DFT results

| Crystal | Case | Method | Remark | Zn 1s binding energy shift without final-state effects, relative to the Zn average in the defect-free film [eV] | Initial-state contribution to the Zn 1s binding energy shift, referenced to the same atom with no defect present [eV] |
|---|---|---|---|---|---|
| a-InGaZnO₄ cooled at a rate of 270 × 10¹² K/s | Zn atom (bonded to 4 O; 3.30 Å from the defect) at an O vacancy holding one H (charge +1; as H on metal; the missing O was bonded to 2 In and 1 Ga; nearest metals Ga at 1.9 Å, In at 2.3 Å, In at 2.6 Å, Zn at 2.8 Å and In at 3.1 Å) | r2SCAN | not checked against measurements; a learned potential made the glass; without the cell's charged background, about 0.2 eV higher per unit of positive charge; with the core hole its sign may differ | 0.70 | 0.07 |